We ran HISS+SOC on a (112̄0)-oriented AgGaTe₂ surface in R3m (t_film = 8.9 Å) and found that its electron affinity (EA) is 4.14 eV. We ran HSE06 on I₆Na₂Tc in R3̄ (remark: doubtful: it includes the strain energy of another functional's geometry) and found that its E_form is -0.62 eV atom⁻¹. When AgAu₃Cu₂ in P4/mmm is calculated with PBEsol, the bulk elastic modulus is 161 GPa. When Ti6C2O in P42/mnm is calculated with MACE-MPA-0 (machine-learned potential) (remark: without LO-TO splitting), the top zone-centre optical mode is 606 1/cm. When a (100)-oriented Mg₂Ru₂Sn surface in P4/mbm (t_film = 6.6 Å) is calculated with r2SCAN, the average nearest-neighbor distance is 2.541 angstrom, the z_max − z_min of the slab's atomic positions is 5.240 angstrom and the minimum distance between any two atoms is 2.315 angstrom. When a (010)-oriented Ag₄CuIn surface in Amm2 (t_film = 8.8 Å) is calculated with PET-MAD-S 1.6 (machine-learned potential), the surface energy is 0.87 J m-2. When MgLa2Pt2Al3 in Cm is calculated with MS0, the D(E) averaged from about 0.2 eV below to about 0.2 eV above EF is 0.697 states/eV per atom. When a (112̄0)-oriented In₂IrMg₄Pd surface in P6̄m2 (t_film = 6.9 Å) is calculated with LDA, the electron work function is 3.94 eV. We ran r2SCAN on AlCdSbSe in R3m and found that its E_form is -0.55 eV atom⁻¹. We ran r2SCAN on FeNi₂PdPt in P1 and found that its theoretical energy band gap is 0.00 eV. We ran PBEsol on a (010)-oriented GeSc₆Te₅ surface in C2/m (t_film = 12.2 Å) and found that its electron work function is 3.38 eV. When a (112̄0)-oriented Au₂SbSn surface in R3̄m (t_film = 4.1 Å) is calculated with r2SCAN, the average nearest-neighbor distance is 2.708 angstrom, the z_max − z_min of the slab's atomic positions is 2.560 angstrom and the minimum distance between any two atoms is 2.701 angstrom.